First-principles data

Within GW (G₀W₀@r2SCAN), Cr2Se2ClI (space group Pmm2) is found to have a computed electronic band gap of 1.52 eV. Within r2SCAN+D3(BJ), a Sr atom occupying a Na lattice site in NaMgLaWO<sub>6</sub> (space group C2/m) (1 out of 4) is found to have a cell spin magnetic moment of 1 μ_B and a maximum local spin moment of 0.173 μ_B.